| Formula | Space group | Case | experimental value | Method | Remark | Result |
|---|---|---|---|---|---|---|
| RhAgCu2 | Pmm2 | - | - | PET-OMat-S (machine-learned potential) | - | Voigt–Reuss–Hill shear modulus 44.05 GPa; aggregate Young's modulus Y (VRH) 119.5 GPa; Poisson's ratio from the Hill-averaged bulk and shear moduli 0.356; longitudinal sound speed in the polycrystalline material 4.450 km s⁻¹; v$_{t}$ (polycrystal) 2.105 km s⁻¹; θ$_{D}$^el 291.8 K |
| ordered CeTe$_{0.5}$S$_{0.5}$ | P4/mmm | - | - | PET-OMat-S (machine-learned potential) | - | Voigt–Reuss–Hill shear modulus 27.79 GPa; aggregate Young's modulus Y (VRH) 69.38 GPa; elastic stiffness c11 84.85 GPa; elastic stiffness c12 58.05 GPa; elastic stiffness c13 -3.54 GPa; elastic stiffness c33 142.1 GPa |
| ordered Ta$_{0.5}$Nb$_{0.5}$Ru | P4/mmm | - | - | PET-MAD-S 1.6 (machine-learned potential) | doubtful: it relaxed to a cell whose proportions differ from the given one's by over 8% | Voigt–Reuss–Hill shear modulus 46.84 GPa; aggregate Young's modulus Y (VRH) 130.5 GPa; elastic stiffness c11 281.0 GPa; elastic stiffness c12 143.9 GPa; elastic stiffness c13 185.7 GPa; elastic stiffness c33 234.5 GPa |
| AgLiS$_{6}$Ta$_{2}$ | Cmmm | - | - | MACE-MPA-0 (machine-learned potential) | - | Voigt–Reuss–Hill shear modulus 18.82 GPa; aggregate Young's modulus Y (VRH) 52.29 GPa; Poisson's ratio from the Hill-averaged bulk and shear moduli 0.389; longitudinal sound speed in the polycrystalline material 4.399 km s⁻¹; v$_{t}$ (polycrystal) 1.872 km s⁻¹; θ$_{D}$^el 229.5 K |
| NiSiV | F-43m | - | - | SevenNet-l3i5 (machine-learned potential) | - | Voigt–Reuss–Hill shear modulus 50.52 GPa; aggregate Young's modulus Y (VRH) 142.5 GPa; elastic stiffness c11 318.3 GPa; elastic stiffness c12 239.0 GPa; elastic stiffness c44 59.43 GPa |
| ZrSnS4 | P-3m1 | on the lattice of TiSnS4 | - | PBE+D3(BJ) | - | Voigt–Reuss–Hill shear modulus 31.82 GPa; aggregate Young's modulus Y (VRH) 80.31 GPa; elastic stiffness c11 166.3 GPa; elastic stiffness c12 45.70 GPa; elastic stiffness c13 20.40 GPa |
| CuZnO2 | P3m1 | - | - | MACE-MPA-0 (machine-learned potential) | - | Voigt–Reuss–Hill shear modulus 25.03 GPa; aggregate Young's modulus Y (VRH) 70.49 GPa; elastic stiffness c11 170.9 GPa; elastic stiffness c12 123.9 GPa; elastic stiffness c13 97.74 GPa; elastic stiffness c33 172.4 GPa |
| InAuNiSn | P3m1 | - | - | PET-OMat-S (machine-learned potential) | - | Voigt–Reuss–Hill shear modulus 28.82 GPa; aggregate Young's modulus Y (VRH) 77.74 GPa; elastic stiffness c11 111.5 GPa; elastic stiffness c12 75.03 GPa; elastic stiffness c13 58.73 GPa; elastic stiffness c33 168.6 GPa |
| rock salt SSr | - | - | - | PBEsol | - | Voigt–Reuss–Hill shear modulus 34.69 GPa; aggregate Young's modulus Y (VRH) 85.51 GPa; elastic stiffness c11 122.9 GPa; elastic stiffness c12 18.52 GPa; elastic stiffness c44 26.23 GPa |
| Co$_{3}$Ge$_{2}$RuSi$_{2}$ | Cm | - | - | MACE-MPA-0 (machine-learned potential) | - | Voigt–Reuss–Hill shear modulus 72.03 GPa; aggregate Young's modulus Y (VRH) 190.5 GPa; Poisson's ratio from the Hill-averaged bulk and shear moduli 0.322; longitudinal sound speed in the polycrystalline material 6.045 km s⁻¹; v$_{t}$ (polycrystal) 3.095 km s⁻¹; θ$_{D}$^el 436.4 K |
| ordered CdSe$_{0.5}$Te$_{0.5}$ | P2 | - | - | SevenNet-l3i5 (machine-learned potential) | - | Voigt–Reuss–Hill shear modulus 13.50 GPa; aggregate Young's modulus Y (VRH) 36.85 GPa |
| Ga2ScAlO6 | R-3 | - | - | MACE-MPA-0 (machine-learned potential) | - | Voigt–Reuss–Hill shear modulus 90.87 GPa; aggregate Young's modulus Y (VRH) 229.7 GPa; elastic stiffness c11 347.3 GPa; elastic stiffness c12 133.0 GPa; elastic stiffness c13 69.90 GPa; elastic stiffness c33 254.0 GPa |
| Cu$_{4}$Ga$_{3}$O$_{8}$Sc | P-3m1 | - | - | MACE-MPA-0 (machine-learned potential) | - | Voigt–Reuss–Hill shear modulus 43.87 GPa; aggregate Young's modulus Y (VRH) 117.7 GPa; elastic stiffness c11 173.5 GPa; elastic stiffness c12 67.94 GPa; elastic stiffness c13 83.44 GPa; elastic stiffness c33 366.4 GPa |
| wurtzite BP | P6$_{3}$mc | - | BP (F-43m): shear modulus = 136 GPa, Young's modulus = 324 GPa | MACE-MPA-0 (machine-learned potential) | - | Voigt–Reuss–Hill shear modulus 101.7 GPa; aggregate Young's modulus Y (VRH) 247.4 GPa; elastic stiffness c11 298.4 GPa; elastic stiffness c12 93.79 GPa; elastic stiffness c13 42.82 GPa; elastic stiffness c33 354.8 GPa |
| MgPbSe$_{2}$ | R-3m | - | - | PBEsol | - | Voigt–Reuss–Hill shear modulus 30.69 GPa; aggregate Young's modulus Y (VRH) 78.49 GPa; elastic stiffness c11 93.64 GPa; elastic stiffness c12 36.65 GPa; elastic stiffness c13 44.00 GPa |
| SnSiO4 | P-3m1 | - | - | SevenNet-0 (machine-learned potential) | - | Voigt–Reuss–Hill shear modulus 25.89 GPa; aggregate Young's modulus Y (VRH) 71.43 GPa; elastic stiffness c11 127.9 GPa; elastic stiffness c12 74.13 GPa; elastic stiffness c13 75.01 GPa; elastic stiffness c33 205.1 GPa |
| C$_{2}$CrN$_{2}$Nb$_{3}$ | Cm | - | - | PET-OMat-S (machine-learned potential) | - | Voigt–Reuss–Hill shear modulus 159.9 GPa; aggregate Young's modulus Y (VRH) 405.9 GPa; Poisson's ratio from the Hill-averaged bulk and shear moduli 0.269; longitudinal sound speed in the polycrystalline material 8.257 km s⁻¹; v$_{t}$ (polycrystal) 4.639 km s⁻¹; θ$_{D}$^el 697.6 K |
| Al$_{2}$As$_{2}$BiGa | P3m1 | in the unit cell of GaAl$_{2}$As$_{2}$Sb | - | PET-OMAD-S (machine-learned potential) | - | Voigt–Reuss–Hill shear modulus 25.86 GPa; aggregate Young's modulus Y (VRH) 68.05 GPa; elastic stiffness c11 95.91 GPa; elastic stiffness c12 43.79 GPa; elastic stiffness c13 39.42 GPa; elastic stiffness c33 119.5 GPa |
| ordered InSe$_{0.5}$S$_{0.5}$ | R3m | - | - | SevenNet-l3i5+D3(BJ) (machine-learned potential) | - | Voigt–Reuss–Hill shear modulus 12.06 GPa; aggregate Young's modulus Y (VRH) 32.08 GPa; elastic stiffness c11 68.24 GPa; elastic stiffness c12 34.86 GPa; elastic stiffness c13 13.48 GPa; elastic stiffness c33 41.35 GPa |
| HfOS | P2$_{1}$3 | - | - | PET-OMAD-S (machine-learned potential) | - | Voigt–Reuss–Hill shear modulus 57.40 GPa; aggregate Young's modulus Y (VRH) 151.8 GPa; elastic stiffness c11 213.5 GPa; elastic stiffness c12 106.8 GPa; elastic stiffness c44 60.29 GPa; Poisson's ratio from the Hill-averaged bulk and shear moduli 0.322 |
| AgAu$_{3}$Pd$_{4}$ | C2/m | - | - | MACE-MPA-0 (machine-learned potential) | - | Voigt–Reuss–Hill shear modulus 42.33 GPa; aggregate Young's modulus Y (VRH) 115.3 GPa; Poisson's ratio from the Hill-averaged bulk and shear moduli 0.362; longitudinal sound speed in the polycrystalline material 3.730 km s⁻¹; v$_{t}$ (polycrystal) 1.736 km s⁻¹; θ$_{D}$^el 228.1 K |
| ordered Sn$_{0.5}$Ge$_{0.4}$Si$_{0.1}$ | Cm | - | - | GFN1-xTB (tight binding) | - | Voigt–Reuss–Hill shear modulus 23.12 GPa; aggregate Young's modulus Y (VRH) 62.01 GPa; Poisson's ratio from the Hill-averaged bulk and shear moduli 0.341; empirical Vickers hardness estimate 3.491 GPa; longitudinal sound speed in the polycrystalline material 4.207 km s⁻¹; v$_{t}$ (polycrystal) 2.067 km s⁻¹ |
| CrO$_{9}$W$_{2}$ | P-3m1 | - | - | PET-OMAD-S (machine-learned potential) | - | Voigt–Reuss–Hill shear modulus 103.8 GPa; aggregate Young's modulus Y (VRH) 269.6 GPa; elastic stiffness c11 352.1 GPa; elastic stiffness c12 141.5 GPa; elastic stiffness c13 177.6 GPa; elastic stiffness c33 315.8 GPa |
| LuInGa2O6 | R3 | - | - | MACE-MPA-0 (machine-learned potential) | - | Voigt–Reuss–Hill shear modulus 71.49 GPa; aggregate Young's modulus Y (VRH) 188.8 GPa; elastic stiffness c11 293.2 GPa; elastic stiffness c12 148.6 GPa; elastic stiffness c13 114.5 GPa; elastic stiffness c33 250.3 GPa |